Compound	Space group	Theory	Computed energy band gap [eV]
CaMn2GeN4	P3121	DFT (r2SCAN)	0.00